Computed values

- Zn on Si's site near the interface of amorphous SiO2 on amorphous InGaZnO4, 2.1 Å into the amorphous SiO2 from interface 2, at a site bonded to 4 O: HISS (remark: one site in one model; includes a wider rearrangement of the stack; involves a charge at which the stack's own anions bond to each other; not converged with the cell's size; the same calculation in HSE06 missed its lab check) Fermi level above the amorphous InGaZnO4 VBM at which charge states 0 and -2 have equal formation energy 2.37 eV
- O interstitial near the amorphous Al2O3/amorphous InGaZnO4 interface, distance to interface 2 = 5.0 Å, in a-Al2O3, CN(O) = 1 at q = +2, CN(Al) = 3 at q = -2: HISS (remark: one site in one model; a metastable level in HSE06; not converged with the cell's size; its depth differs with its charge; the same calculation in HSE06 missed its lab check) Fermi level above the amorphous InGaZnO4 VBM at which charge states +2 and +1 have equal formation energy 1.38 eV, Fermi level above the amorphous InGaZnO4 VBM at which charge states 0 and -1 have equal formation energy 3.08 eV, Fermi level above the amorphous InGaZnO4 VBM at which charge states -1 and -2 have equal formation energy 2.30 eV